Calculated properties

Te2Se in P6_3mc, +3% uniaxial deformation along [1-100]; DSH; computed energy gap 0.53 eV
BiFe2SbO8 in Immm, +0.8% uniaxial deformation along [100]; PBEsol+DMFT; largest paramagnetic-state d-shell local moment at long times 4.700 μ_B; largest instantaneous d-electron local moment 4.729 μ_B
ZnIrNb in P-62m; HSE12s; computed energy gap 0.00 eV
BiGaCd2O6 in R3; r²SCAN; enthalpy of formation -1.34 eV atom⁻¹